First-principles data

- Li18Cd11Sn10S38 (P1): HSE06 computed minimum direct band gap 2.80 eV, computed band gap in the presence of spin-orbit coupling 2.73 eV
- SrCu7Mn4GaGe3Se16 (P1): HSE06 computed minimum direct band gap 1.27 eV, mass density 5.04 g/cm^3, signed distance to the hull of all other phases (positive above) 48 meV/atom
- Na2Si4O9 (P-1): HSE06 computed minimum direct band gap 6.53 eV
- CaCdSe2 (I41/amd): r2SCAN+rVV10 computed minimum direct band gap 2.08 eV
- rock-salt barium monoxide (Fm-3m): HSE06 computed minimum direct band gap 3.30 eV, computed band gap in the presence of spin-orbit coupling 3.26 eV, mass density 6.02 g/cm^3, signed distance to the hull of all other phases (positive above) -498 meV/atom; vs measured: smallest direct gap 3.98 eV (NaCl type, single crystal, 2 K, direct gap at X point), band gap 3.8 eV, density 5.992 g/cm³ (rock salt, 298 K, X-ray density)
- LiZnCl3 (R-3): HSE06 computed minimum direct band gap 5.97 eV, mass density 3.00 g/cm^3, signed distance to the hull of all other phases (positive above) 70 meV/atom
- calcium hafnate (CaHfO3) (P42mc): HSE06 computed minimum direct band gap 5.99 eV
- ordered Sr0.5Ca1.5O3 (P4/nmm): HSE06 computed minimum direct band gap 4.44 eV
- nickel pyroarsenate (Ni2As2O7) (P-3): HSE06 computed minimum direct band gap 2.86 eV, computed band gap in the presence of spin-orbit coupling 2.64 eV
- potassium tetraperoxovanadate (K3V(O2)4) (I-42m): HSE06 computed minimum direct band gap 3.24 eV
- InNHF (Pmn21): HSE06+D3 computed minimum direct band gap 2.38 eV, mass density 5.59 g/cm^3
- CsInS2 (C2/c): HSE06 computed minimum direct band gap 3.36 eV
- Mg2NbN3 (P21/c): HSE06 computed minimum direct band gap 2.22 eV, computed band gap in the presence of spin-orbit coupling 2.22 eV
- LuAu3O6 (C2/m): r²SCAN computed minimum direct band gap 1.37 eV
- SbS2 (C2/m): r2SCAN+rVV10 computed minimum direct band gap 0.91 eV
- alpha-tin(II) sulfide: HSE06 computed minimum direct band gap 1.32 eV, computed band gap in the presence of spin-orbit coupling 1.10 eV; vs measured: smallest direct gap 1.3 eV (orthorhombic, bulk), band gap 1.07 eV
- Ni6V2O9 (P-1): HSE06 computed minimum direct band gap 3.01 eV, mass density 6.09 g/cm^3, signed distance to the hull of all other phases (positive above) 40 meV/atom
- Li15Mg3N7 (P3m1): HSE06 computed minimum direct band gap 2.69 eV
- MgSc2O4 (Fd-3m): HSE06 computed minimum direct band gap 5.75 eV, mass density 3.54 g/cm^3, signed distance to the hull of all other phases (positive above) 38 meV/atom
- MgAl2Se4 (R-3m): HSE06+D3 computed minimum direct band gap 2.21 eV, mass density 4.09 g/cm^3
- La4O4TeS (P-3m1): HSE06 computed minimum direct band gap 2.09 eV, computed band gap in the presence of spin-orbit coupling 1.73 eV, mass density 6.16 g/cm^3, signed distance to the hull of all other phases (positive above) 57 meV/atom
- stannic oxide (SnO2) (Pbcn): HSE06 computed minimum direct band gap 3.20 eV; vs measured: SnO2 (P42/mnm): band gap 3.6 eV (bulk)
- ordered TbGa0.5Al0.5O3 (P21/c): HSE06 (remark: 4f levels left out) computed minimum direct band gap 6.86 eV
- Cs3TiF7 (P4/mbm): HSE06 computed minimum direct band gap 5.14 eV